We ran DFT-PBEsol on the Zr_Ta defect in LiNbO3-type lithium metatantalate (1 out of 8) and found that its energy of substitution is 1.6 eV.
We ran DFT-PBEsol on Se substituting for As in zinc-blende GaAs [F-43m] (1 in 16) (remark: doubtful) and found that its energy of substitution is 0.3 eV.
When Al substituting for C in Na2CO3 [C2/m] (1 in 8) is calculated with DFT-PBE, the energy of substitution is 1.0 eV.
We ran PET-OMat-S (machine-learned potential) on the Bi_Te defect in trigonal tellurium (+1.2% (0001) epitaxial strain, dopant fraction 1/27) (remark: doubtful: it includes the strain energy of another functional's geometry) and found that its energy of substitution is 0.1 eV.
We ran PET-MAD-S 1.6 (machine-learned potential) on the Sb_Ge defect in GeO4Si [Cmmm, no. 65] (1 out of 4) and found that its energy of substitution is 2.8 eV.
We ran DFT (LDA) on the In_Si defect in Ge3Si [P-4m2, no. 115] (1 out of 16) (remark: doubtful: it includes the strain energy of another functional's geometry) and found that its energy of substitution is 0.6 eV.
We ran SevenNet-0 (machine-learned potential) on S substituting for N (next to 2 Ge and 1 Si) in Ge3Si3N8 [R3] (1 in 16) and found that its energy of substitution is 2.1 eV.
We ran r2SCAN+D3(BJ) on the Si_N defect in silver(I) nitrite [Imm2, no. 44] (1 out of 8) and found that its energy of substitution is -2.9 eV.